| Crystal | Space group | Functional | n(Cs 5p) per atom summed over filled states | Cesium 5p band centre (filled states only, valence band top at zero) [eV] | n(Am 6d) per atom summed over filled states | n(Am 5f) per atom summed over filled states | Americium 5f band centre (filled states only, valence band top at zero) [eV] | n(Cl 3p) per atom summed over filled states |
|---|---|---|---|---|---|---|---|---|
| Cs2LiAmCl6 | Fm-3m | r2SCAN+rVV10 | 6.0 | -7.31 | 1.9 | 6.3 | -0.67 | 5.5 |